Computed values

Task: estimate the r2SCAN+rVV10 result for the (010) Ba<sub>2</sub>SnTe<sub>2</sub>Se<sub>2</sub> surface in P2<sub>1</sub>/m (Se termination above Ba<sub>2</sub>SnTe<sub>2</sub>, from the bulk band edges).
Answer: E<sub>vac</sub> − E<sub>CBM</sub> 4.32 eV

Q: What does HSE06 give for the (001) surface of In2Te5(II) in C2/c (ending in Te over Te and In, from the bulk band edges)?
A: The E<sub>vac</sub> − E<sub>CBM</sub> is 3.92 eV.

Task: estimate the r²SCAN result for the (100) half-Heusler ScNiBi surface in F-43m (Ni termination above ScBi, from the bulk band edges).
Answer: E<sub>vac</sub> − E<sub>CBM</sub> 3.40 eV

Q: What does HSE06 give for the (11-1) surface of fergusonite LaNbO4 in C2/c (ending in O over La, from the bulk band edges)?
A: The E<sub>vac</sub> − E<sub>CBM</sub> is 0.85 eV.

Q: What does r2SCAN+rVV10 give for the (0001) surface of MoSeS in P-3m1 (ending in S over Mo, from the bulk band edges)?
A: The E<sub>vac</sub> − E<sub>CBM</sub> is 4.75 eV.

Task: estimate the r²SCAN result for the (100) surface of Ba2Hf3O8 in C2/m (ending in Ba over 4 O, from the bulk band edges).
Answer: E<sub>vac</sub> − E<sub>CBM</sub> -1.42 eV

Task: estimate the r²SCAN result for the (001) surface of Sr2YbTaO6 in P21/c (ending in O over 2 Sr, from the bulk band edges).
Answer: E<sub>vac</sub> − E<sub>CBM</sub> 2.73 eV

Q: What does HSE06 give for the (100) olivine-type Ca<sub>2</sub>SnS<sub>4</sub> surface (Ca termination above 2 S, from the bulk band edges)?
A: The E<sub>vac</sub> − E<sub>CBM</sub> is 3.77 eV.

Task: estimate the HSE06 result for the (010) K<sub>3</sub>Os(SO<sub>2</sub>)(CN)<sub>4</sub>·H<sub>2</sub>O surface in P-1 (ONH termination above H, from the bulk band edges).
Answer: E<sub>vac</sub> − E<sub>CBM</sub> 2.77 eV

Task: estimate the r²SCAN result for the (100) surface of Mg3Sn2O7 in Cmc21 (ending in O over Mg, from the bulk band edges).
Answer: E<sub>vac</sub> − E<sub>CBM</sub> 3.71 eV

Task: estimate the HSE06 result for the (012) C<sub>7</sub>H<sub>6</sub>NNaO<sub>3</sub>S<sub>2</sub> surface in P2<sub>1</sub>2<sub>1</sub>2<sub>1</sub> (O (out of NaHOS) termination above H, H, H, NaHS (out of NaHOS) and HO, from the bulk band edges).
Answer: E<sub>vac</sub> − E<sub>CBM</sub> 3.08 eV

Task: estimate the r2SCAN+U result for a (31-2)-oriented surface of magnesium nickel oxide Mg<sub>4</sub>NiO<sub>5</sub> in C2/m (Mg<sub>4</sub>NiO<sub>5</sub> termination above Mg<sub>4</sub>NiO<sub>5</sub>, from the bulk band edges).
Answer: E<sub>vac</sub> − E<sub>CBM</sub> 0.94 eV

Task: estimate the r2SCAN+rVV10 result for a (101)-oriented surface of barium bismuth oxide Ba<sub>5</sub>Bi<sub>3</sub>O in I4/mcm (a half-occupied layer of Ba termination above Bi, pattern: 1 of 2 that end so, from the bulk band edges).
Answer: E<sub>vac</sub> − E<sub>CBM</sub> 2.07 eV

Task: estimate the HSE06 result for the (10-1) surface of BaSe2 in C2/c (ending in Se over Ba, from the bulk band edges).
Answer: E<sub>vac</sub> − E<sub>CBM</sub> 3.70 eV

Task: estimate the HSE06 result for the (001) surface of Ba6Mn5O16 in Cmce (ending in half a plane of O over Mn, from the bulk band edges).
Answer: E<sub>vac</sub> − E<sub>CBM</sub> 2.92 eV

Task: estimate the HSE06 result for a (101)-oriented Cu2 Mg1 Si1 Te4 surface in I-42m, no. 121 (top layer half a layer of Mg, then Te, from the bulk band edges).
Answer: E<sub>vac</sub> − E<sub>CBM</sub> 4.03 eV

Q: What does HSE06 give for a (100)-oriented surface of calcium titanium oxide Ca<sub>4</sub>Ti<sub>3</sub>O<sub>10</sub> in Pbca (3 O termination above 2 O, from the bulk band edges)?
A: The E<sub>vac</sub> − E<sub>CBM</sub> is 3.12 eV.

Task: estimate the r²SCAN result for a (01-12)-oriented surface of barium tungsten oxide Ba<sub>3</sub>W<sub>2</sub>O<sub>9</sub> in R-3c (O termination above BaO, from the bulk band edges).
Answer: E<sub>vac</sub> − E<sub>CBM</sub> 2.40 eV

Q: What does HSE06 give for the (100) cubic trizinc dinitride surface (a half-occupied layer of Zn termination above a half-occupied layer of N, a half-occupied layer of N, a half-occupied layer of N, a half-occupied layer of Zn and 2 Zn, from the bulk band edges)?
A: The E<sub>vac</sub> − E<sub>CBM</sub> is 3.45 eV.

Task: estimate the HSE06 result for a (210)-oriented surface of magnesium dioxide (MgO<sub>2</sub>) in Pa-3 (O termination above Mg, from the bulk band edges).
Answer: E<sub>vac</sub> − E<sub>CBM</sub> 0.80 eV

Q: What does r²SCAN give for the (10-2) surface of Na2BeGeO4 in P21/c (ending in Na over O, from the bulk band edges)?
A: The E<sub>vac</sub> − E<sub>CBM</sub> is 0.97 eV.

Q: What does HSE06 give for the (001) surface of YBiO3 in Pnma (ending in 2 O over O, from the bulk band edges)?
A: The E<sub>vac</sub> − E<sub>CBM</sub> is 1.31 eV.

Q: What does HSE06 give for a (001)-oriented surface of gallium tin oxide Ga<sub>4</sub>SnO<sub>8</sub> in C2/m (O termination above Ga, from the bulk band edges)?
A: The E<sub>vac</sub> − E<sub>CBM</sub> is 5.17 eV.

Task: estimate the r2SCAN+rVV10 result for a (0001)-oriented surface of rubidium yttrium telluride RbYTe<sub>2</sub> in P6<sub>3</sub>/mmc (a half-occupied layer of Rb termination above Te, from the bulk band edges) (remark: The ionisation energy lies outside the usual range, so it may be wrong).
Answer: E<sub>vac</sub> − E<sub>CBM</sub> 0.10 eV